DFT results

PBEsol predicts that rhombohedral BFO (+5.4% shear strain between [1-100] and [11-20]) (remark: doubtful) has a mean electron effective mass of 3.89 electron masses.

vdW-DF2 gives Hf3ZrSb4O2 (Amm2) a density of states within about 0.2 eV of the Fermi level of 0.173 states/eV per atom.